Calculated properties

Within LAK on r2SCAN geometries, a Zn atom (bonded to 3 O; 3.51 Å from the defect) at an O vacancy (charge 0; the missing O was bonded to 2 In and 1 Zn; nearest metals Zn at 1.7 Å, In at 1.8 Å, In at 2.2 Å, Zn at 2.7 Å and Zn at 3.1 Å) in amorphous InGaZnO4 (a-InGaZnO4) (remark: such values missed their lab check; a learned potential made the glass) is found to have a zinc-67 quadrupolar coupling C_Q of 53.3 MHz.